According to BEEF-vdW, Sc2PdGe6 (space group No. 64) has a volume of 19 Å3/atom.
According to r²SCAN+U, Ag7Mn6PoF42 (space group No. 2) has a crystallographic density D_x of 4.65 g cm⁻³ and an energy relative to the most stable decomposition products of 14 meV atom⁻¹.
According to r²SCAN+U, Ba2FeTaO6 (space group No. 225) has a shear modulus G of 95 GPa and a Young modulus of 239 GPa.
At the r²SCAN+rVV10 level, LiZn4AuSi4F30 (space group No. 2) shows a crystallographic density D_x of 4.41 g cm⁻³, an energy relative to the most stable decomposition products of 13 meV atom⁻¹ and an atomization energy per atom of 4.26 eV per atom.
According to r2SCAN, Ag3PbZn4In(AsO4)6 (space group No. 5) has an E_form of -1.3 eV per atom.
According to r2SCAN, Hf2TaC2N (space group No. 194) has a net magnetic moment μ of 0.0 μ_B/atom.
As measured, CdS (P63mc) has a band gap of 2.53 eV (298 K) and a band gap of 2.42 eV (hexagonal). At the HSE06 level, wurtzite CdS shows a theoretical direct gap E_g^dir of 2.23 eV and a theoretical band-gap energy (incl. SOC) of 2.21 eV.
At the r²SCAN+rVV10 level, Ba3AuI5 (space group No. 187) shows a shear modulus G of 10 GPa and a Young modulus of 27 GPa.